DFT results

C16H30N4O2S2 (P-1, #2) by r2SCAN+rVV10 → mean C Bader volume 8.2 Å³, mean H Bader volume 6.2 Å³, mean O Bader volume 15.9 Å³, mean N Bader volume 11.4 Å³, mean S Bader volume 30.7 Å³
WVO4 (Pna2_1, #33) by r2SCAN+U → mean V Bader volume 7.7 Å³, mean W Bader volume 9.7 Å³, mean O Bader volume 11.6 Å³
VGa2Cl8 (C2/c, #15) by r2SCAN+U+rVV10 → mean Ga Bader volume 10.9 Å³, mean V Bader volume 11.4 Å³, mean Cl Bader volume 30.3 Å³
WTa2Te4Se2 (P3m1, #156) by r2SCAN+rVV10 → mean Ta Bader volume 15.6 Å³, mean W Bader volume 15.8 Å³, mean Te Bader volume 32.3 Å³, mean Se Bader volume 28.1 Å³
Co2CrV3P6O24 (P1, #1) by r2SCAN+U → mean Co Bader volume 10.8 Å³, mean Cr Bader volume 7.5 Å³, mean V Bader volume 7.1 Å³, mean P Bader volume 2.8 Å³, mean O Bader volume 14.8 Å³
AlPdRhSc (F-43m, #216) by DFT-r2SCAN → mean Sc Bader volume 9.5 Å³, mean Rh Bader volume 22.5 Å³, mean Pd Bader volume 20.9 Å³, mean Al Bader volume 8.5 Å³
Ga3Zr7Hf3Sb3 (P-62m, #189) by DFT-r2SCAN → mean Hf Bader volume 20.0 Å³, mean Zr Bader volume 17.0 Å³, mean Ga Bader volume 24.0 Å³, mean Sb Bader volume 28.9 Å³
PdZn2Cl6 (C2/c, #15) by r2SCAN+rVV10 → mean Zn Bader volume 11.7 Å³, mean Pd Bader volume 20.3 Å³, mean Cl Bader volume 27.9 Å³